DFT (r2SCAN) gives tetragonal Al₃Mn₄Cr (P4/mmm) a plasma energy of 3.02 eV, an rms Fermi velocity ⟨v_F²⟩^(1/2) of 2.99 ×10⁵ m/s, a λ × ρ_0 of 18.9 ×10⁻¹⁶ Ω m², a lowest plasma frequency ω_p of 2.35 eV, an ω_p,max of 4.05 eV and a product of bulk resistivity and mean free path (ρ_0λ) along the optimal axis of 12.0 ×10⁻¹⁶ Ω m².
DFT (r2SCAN) predicts that hexagonal AlPtHf (P-62c) has a plasma energy of 2.05 eV, an rms Fermi velocity ⟨v_F²⟩^(1/2) of 2.09 ×10⁵ m/s, a λ × ρ_0 of 29.4 ×10⁻¹⁶ Ω m², a lowest plasma frequency ω_p of 1.31 eV, an ω_p,max of 3.03 eV and a product of bulk resistivity and mean free path (ρ_0λ) along the optimal axis of 15.4 ×10⁻¹⁶ Ω m².
DFT (r2SCAN) gives CrMnFe (P-3m1) a plasma energy of 2.56 eV, an rms Fermi velocity ⟨v_F²⟩^(1/2) of 1.79 ×10⁵ m/s, a λ × ρ_0 of 15.7 ×10⁻¹⁶ Ω m², a lowest plasma frequency ω_p of 2.46 eV, an ω_p,max of 2.76 eV and a product of bulk resistivity and mean free path (ρ_0λ) along the optimal axis of 14.2 ×10⁻¹⁶ Ω m².
r2SCAN+rVV10 gives tetragonal Np₂KCs₂S₇ (I4/mmm) a plasma energy of 1.20 eV, an rms Fermi velocity ⟨v_F²⟩^(1/2) of 3.23 ×10⁵ m/s, a λ × ρ_0 of 121 ×10⁻¹⁶ Ω m², a lowest plasma frequency ω_p of 0.02 eV, an ω_p,max of 1.47 eV and a product of bulk resistivity and mean free path (ρ_0λ) along the optimal axis of 81.0 ×10⁻¹⁶ Ω m².
DFT (r2SCAN) gives Ti2Ni2Sn (Cmmm) a plasma energy of 3.90 eV, an rms Fermi velocity ⟨v_F²⟩^(1/2) of 4.04 ×10⁵ m/s, a λ × ρ_0 of 13.6 ×10⁻¹⁶ Ω m², a lowest plasma frequency ω_p of 2.28 eV, an ω_p,max of 5.42 eV and a product of bulk resistivity and mean free path (ρ_0λ) along the optimal axis of 7.46 ×10⁻¹⁶ Ω m².
DFT (r2SCAN) gives monoclinic TiMn₂Li₃Se₆ (C2/m) a plasma energy of 1.59 eV, an rms Fermi velocity ⟨v_F²⟩^(1/2) of 2.39 ×10⁵ m/s, a λ × ρ_0 of 50.1 ×10⁻¹⁶ Ω m², a lowest plasma frequency ω_p of 1.23 eV, an ω_p,max of 1.96 eV and a product of bulk resistivity and mean free path (ρ_0λ) along the optimal axis of 35.6 ×10⁻¹⁶ Ω m².
DFT (r2SCAN) predicts that monoclinic Bi₃Ni₂Te (C2/m) has a plasma energy of 3.25 eV, an rms Fermi velocity ⟨v_F²⟩^(1/2) of 5.03 ×10⁵ m/s, a λ × ρ_0 of 25.2 ×10⁻¹⁶ Ω m², a lowest plasma frequency ω_p of 2.24 eV, an ω_p,max of 4.52 eV and a product of bulk resistivity and mean free path (ρ_0λ) along the optimal axis of 14.0 ×10⁻¹⁶ Ω m².
DFT (r2SCAN) gives tetragonal ordered In₀.₅Ga₀.₅S (I4/mcm) a plasma energy of 0.72 eV, an rms Fermi velocity ⟨v_F²⟩^(1/2) of 4.03 ×10⁵ m/s, a λ × ρ_0 of 470 ×10⁻¹⁶ Ω m², a lowest plasma frequency ω_p of 0.50 eV, an ω_p,max of 1.03 eV and a product of bulk resistivity and mean free path (ρ_0λ) along the optimal axis of 317 ×10⁻¹⁶ Ω m².
DFT (r2SCAN) gives W5Ir6Pt (Immm) a plasma energy of 3.94 eV, an rms Fermi velocity ⟨v_F²⟩^(1/2) of 4.24 ×10⁵ m/s, a λ × ρ_0 of 14.8 ×10⁻¹⁶ Ω m², a lowest plasma frequency ω_p of 3.10 eV, an ω_p,max of 4.88 eV and a product of bulk resistivity and mean free path (ρ_0λ) along the optimal axis of 9.81 ×10⁻¹⁶ Ω m².
DFT (r2SCAN) predicts that Zr5Pb3Te (P63/mcm) has a plasma energy of 2.11 eV, an rms Fermi velocity ⟨v_F²⟩^(1/2) of 3.74 ×10⁵ m/s, a λ × ρ_0 of 43.6 ×10⁻¹⁶ Ω m², a lowest plasma frequency ω_p of 1.82 eV, an ω_p,max of 2.58 eV and a product of bulk resistivity and mean free path (ρ_0λ) along the optimal axis of 30.8 ×10⁻¹⁶ Ω m².
r2SCAN+rVV10 gives monoclinic AuLa₄Te₂Se (P2/m) a plasma energy of 2.48 eV, an rms Fermi velocity ⟨v_F²⟩^(1/2) of 2.92 ×10⁵ m/s, a λ × ρ_0 of 26.3 ×10⁻¹⁶ Ω m², a lowest plasma frequency ω_p of 1.89 eV, an ω_p,max of 3.04 eV and a product of bulk resistivity and mean free path (ρ_0λ) along the optimal axis of 17.5 ×10⁻¹⁶ Ω m².
DFT (r2SCAN) predicts that triclinic Ga₂Pd₁₃ (P-1) has a plasma energy of 3.56 eV, an rms Fermi velocity ⟨v_F²⟩^(1/2) of 2.45 ×10⁵ m/s, a λ × ρ_0 of 11.8 ×10⁻¹⁶ Ω m², a lowest plasma frequency ω_p of 3.08 eV, an ω_p,max of 4.01 eV and a product of bulk resistivity and mean free path (ρ_0λ) along the optimal axis of 9.98 ×10⁻¹⁶ Ω m².
DFT (r2SCAN) predicts that monoclinic Pd₃Ca₂Si₂ (C2/m) has a plasma energy of 3.52 eV, an rms Fermi velocity ⟨v_F²⟩^(1/2) of 5.94 ×10⁵ m/s, a λ × ρ_0 of 25.7 ×10⁻¹⁶ Ω m², a lowest plasma frequency ω_p of 1.10 eV, an ω_p,max of 5.30 eV and a product of bulk resistivity and mean free path (ρ_0λ) along the optimal axis of 12.0 ×10⁻¹⁶ Ω m².
DFT (r2SCAN) predicts that orthorhombic Ru₆WSc₅ (Cmmm) has a plasma energy of 5.24 eV, an rms Fermi velocity ⟨v_F²⟩^(1/2) of 6.42 ×10⁵ m/s, a λ × ρ_0 of 12.5 ×10⁻¹⁶ Ω m², a lowest plasma frequency ω_p of 5.10 eV, an ω_p,max of 5.49 eV and a product of bulk resistivity and mean free path (ρ_0λ) along the optimal axis of 11.7 ×10⁻¹⁶ Ω m².
DFT (r2SCAN) gives orthorhombic In₇Pd₅Sr (Imm2) a plasma energy of 3.74 eV, an rms Fermi velocity ⟨v_F²⟩^(1/2) of 4.93 ×10⁵ m/s, a λ × ρ_0 of 18.7 ×10⁻¹⁶ Ω m², a lowest plasma frequency ω_p of 3.30 eV, an ω_p,max of 4.29 eV and a product of bulk resistivity and mean free path (ρ_0λ) along the optimal axis of 15.8 ×10⁻¹⁶ Ω m².
r2SCAN+U gives monoclinic Mn₄LaCa₃O₁₂ (Pm) a plasma energy of 2.38 eV, an rms Fermi velocity ⟨v_F²⟩^(1/2) of 4.61 ×10⁵ m/s, a λ × ρ_0 of 41.9 ×10⁻¹⁶ Ω m², a lowest plasma frequency ω_p of 2.28 eV, an ω_p,max of 2.54 eV and a product of bulk resistivity and mean free path (ρ_0λ) along the optimal axis of 37.6 ×10⁻¹⁶ Ω m².
DFT (r2SCAN) gives orthorhombic Pt₃Ni (Pmmn) a plasma energy of 5.24 eV, an rms Fermi velocity ⟨v_F²⟩^(1/2) of 3.70 ×10⁵ m/s, a λ × ρ_0 of 7.69 ×10⁻¹⁶ Ω m², a lowest plasma frequency ω_p of 4.37 eV, an ω_p,max of 5.88 eV and a product of bulk resistivity and mean free path (ρ_0λ) along the optimal axis of 6.08 ×10⁻¹⁶ Ω m².
DFT (r2SCAN) predicts that orthorhombic Tl₅Lu₃ (Cmcm) has a plasma energy of 3.78 eV, an rms Fermi velocity ⟨v_F²⟩^(1/2) of 5.54 ×10⁵ m/s, a λ × ρ_0 of 20.2 ×10⁻¹⁶ Ω m², a lowest plasma frequency ω_p of 3.59 eV, an ω_p,max of 4.08 eV and a product of bulk resistivity and mean free path (ρ_0λ) along the optimal axis of 18.3 ×10⁻¹⁶ Ω m².
DFT (r2SCAN) predicts that orthorhombic Al₃Cu₂PdZrHf₂ (Amm2) has a plasma energy of 2.77 eV, an rms Fermi velocity ⟨v_F²⟩^(1/2) of 3.56 ×10⁵ m/s, a λ × ρ_0 of 24.0 ×10⁻¹⁶ Ω m², a lowest plasma frequency ω_p of 1.93 eV, an ω_p,max of 3.89 eV and a product of bulk resistivity and mean free path (ρ_0λ) along the optimal axis of 13.2 ×10⁻¹⁶ Ω m².
DFT (r2SCAN) predicts that orthorhombic ZnSr₂Ba₈ (Immm) has a plasma energy of 1.30 eV, an rms Fermi velocity ⟨v_F²⟩^(1/2) of 2.22 ×10⁵ m/s, a λ × ρ_0 of 71.8 ×10⁻¹⁶ Ω m², a lowest plasma frequency ω_p of 0.83 eV, an ω_p,max of 1.53 eV and a product of bulk resistivity and mean free path (ρ_0λ) along the optimal axis of 54.2 ×10⁻¹⁶ Ω m².
DFT (r2SCAN) gives cubic ZnCuLaCa (F-43m) a plasma energy of 3.86 eV, an rms Fermi velocity ⟨v_F²⟩^(1/2) of 4.72 ×10⁵ m/s and a λ × ρ_0 of 16.6 ×10⁻¹⁶ Ω m².
DFT (r2SCAN) predicts that orthorhombic Pd₃Mg₂Sc (Cmmm) has a plasma energy of 5.12 eV, an rms Fermi velocity ⟨v_F²⟩^(1/2) of 6.15 ×10⁵ m/s, a λ × ρ_0 of 12.9 ×10⁻¹⁶ Ω m², a lowest plasma frequency ω_p of 3.68 eV, an ω_p,max of 5.80 eV and a product of bulk resistivity and mean free path (ρ_0λ) along the optimal axis of 11.1 ×10⁻¹⁶ Ω m².
DFT (r2SCAN) predicts that Sr5Au2Bi (I4/mcm) has a plasma energy of 2.01 eV, an rms Fermi velocity ⟨v_F²⟩^(1/2) of 3.53 ×10⁵ m/s, a λ × ρ_0 of 46.2 ×10⁻¹⁶ Ω m², a lowest plasma frequency ω_p of 1.92 eV, an ω_p,max of 2.05 eV and a product of bulk resistivity and mean free path (ρ_0λ) along the optimal axis of 44.9 ×10⁻¹⁶ Ω m².
DFT (r2SCAN) gives monoclinic AgPt₃Y₄ (Pm) a plasma energy of 3.44 eV, an rms Fermi velocity ⟨v_F²⟩^(1/2) of 4.08 ×10⁵ m/s, a λ × ρ_0 of 18.0 ×10⁻¹⁶ Ω m², a lowest plasma frequency ω_p of 2.73 eV, an ω_p,max of 3.87 eV and a product of bulk resistivity and mean free path (ρ_0λ) along the optimal axis of 14.3 ×10⁻¹⁶ Ω m².